| Compound | Space group | Functional | Volume [A^3/atom] |
|---|---|---|---|
| Ca4LaIr2ICl | I4/mcm | r2SCAN | 27.7 |